Simulation summary

According to r2SCAN+rVV10, the etch step (*O)2SiF2 + PF3(g) → (*O)SiF3 + *OPF2 (PF3 breaking the Si-O back bond; once the site has reacted with 1 HF) on (101) surface of α-cristobalite SiO2 with a single-silanol density of 4.9 nm⁻² (1.63 nm² cell) (remark: charges from the smooth valence density) has a sum of the Bader charges of the atoms from the gas phase at the TS of -0.12 e and a Bader charge summed over all atoms from the incoming gas in the adsorbed-product configuration of -0.09 e.